* MnGa2O4 (C2/m, no. 12), (010) surface plane, 6.0-Å-thick slab: r2SCAN+rVV10 (remark: not the ground state; doubtful: it includes the strain energy of another functional's geometry) surface energy σ 1.2 J m-2
* La2Ir2Au (P2/m, no. 10): PBEsol electronic density of states near the Fermi level (within about 0.4 eV) 0.625 states/eV per atom, Voigt–Reuss–Hill shear modulus 22.31 GPa, E_VRH 62.36 GPa, ν_H 0.397, longitudinal wave velocity of the polycrystalline aggregate 3.234 km/s, shear sound speed (polycrystalline) 1.334 km/s
* MgAg2SiS4 (I-42m): TASK theoretical max. energy gap near E_F 3.075 eV, theoretical energy of the lowest unoccupied state relative to the highest occupied state 3.075 eV
* ordered Sn0.5Ge0.5Te (C2, no. 5), Ge_Sn[0] (site 3 of 3), 36-atom simulation cell, with respect to the elemental phases: r2SCAN formation enthalpy 0.5 eV
* YRu4As12 (Im-3): SevenNet-l3i5 (machine-learned potential) ν_H 0.386, longitudinal wave velocity of the polycrystalline aggregate 4.537 km/s, shear sound speed (polycrystalline) 1.955 km/s, Debye temperature from elastic constants 247.9 K
* TiF (R-3m, no. 166), two-dimensional (2D) nanosheet, number of layers: 2: rVV10 theoretical VBM–CBM gap 0.0 eV
* MnB (Cmcm), C substituting for B, 25% C: LDA electronic density of states near the Fermi level (within about 0.4 eV) 0.707 states/eV per atom, spin polarisation in the vicinity of the Fermi level 16.13 %, M_tot per cell 6.189 μ_B, largest local magnetic moment (spin contribution) 1.579 μ_B
* LaAuZn2 (Cmcm), (001) surface, 13.5 Å film: HSE06 electronic density of states near the Fermi level (within about 0.2 eV) 0.547 states/eV per atom